We ran HSE06 on r2SCAN geometries on an O atom (bonded to 1 In and 2 Ga; 2.97 Å from the defect) at an O vacancy holding one H (charge +1; as H on metal; the missing O was bonded to 2 Ga and 2 Zn; nearest metals Ga at 1.8 Å, Ga at 1.9 Å, Zn at 2.6 Å, Zn at 3.3 Å and Zn at 3.6 Å) in amorphous InGaZnO4 of low density (5.24 g/cm³) (remark: such values missed their lab check; a learned potential made the glass) and found that its quadrupole coupling C_Q of ¹⁷O is 5.26 MHz.